| compound | functional | remark | result |
|---|---|---|---|
| CuI adsorbed on Cu(111) | rev-vdW-DF2 | - | ΔZPE_ads 0.02 eV; q_ads (Bader) -0.14 e; adsorption-induced work function change at a coverage of one adsorbate per 0.9 nm² -0.25 eV; highest-frequency harmonic mode of the adsorbate 175 cm⁻¹ |
| SiH₃F adsorbate on IrSi(011) with Si termination, indexed with axes b < a < c | rev-vdW-DF2 | some starts fell apart, so it may be short-lived | ΔZPE_ads 0.01 eV; q_ads (Bader) -0.02 e; adsorption-induced work function change at a coverage of one adsorbate per 1.57 nm² 0.14 eV; highest-frequency harmonic mode of the adsorbate 2198 cm⁻¹ |